First-principles data

| formula | symmetry | functional | formation energy [eV per atom] |
|---|---|---|---|
| PbIn16Se7S16 | No. 35 | HSEsol | -0.6 |
| Yb2Mo3O12 | P-421m | r²SCAN | -2.6 |